Calculated properties

gas-phase reaction IrH(PF3)4 + NH3 → Ir(NH2)(PF3)4 + H2 | PBE0-D3(BJ) (remark: not checked against measurements; a lower saddle may have been missed; the barrier from the reactants' complex may be much higher) | activation enthalpy at 298 K (one step, from separated reactants): 335.9 kJ/mol | activation entropy at 298 K and 1 bar (one step, from separated reactants): -87 J/(mol K)
gas-phase reaction MoCl5 + SiF(OH)(OSiH3)2 → Mo(OSiF(OSiH3)2)Cl4 + HCl, second reactant: a molecular model of a silanol beside a fluoride; surface modeled: silica | ωB97M-V//ωB97X-D3(BJ) | Eckart tunneling factor at the highest transition state (100 °C): 1.3 | Eckart tunneling factor at the highest transition state (200 °C): 1.2 | Eckart tunneling factor at the highest transition state (300 °C): 1.1 | Eckart tunneling factor at the highest transition state (400 °C): 1.1
pristine Co(0001), F atom (bonded to C; one of 6 alike) of intact adsorbed hexafluorobutadiene, coverage 1.19 per nm² | PBEsol ΔSCF on r²SCAN+rVV10 geometries (remark: its lab check passed, but had no case like this) | core-level F 1s binding energy (from the Fermi level, calibrated to one measured line): 686.07 eV
antipolar Pbca phase of ZrO2 with 6.25% cation-site Sc and 3.12% anion-site F substitution, stress-free, one quasi-random Zr30Sc2O62F2 cell | HSE06 on r²SCAN+rVV10 geometries (remark: not checked against measurements) | computed band gap (counting any defect levels): 5.47 eV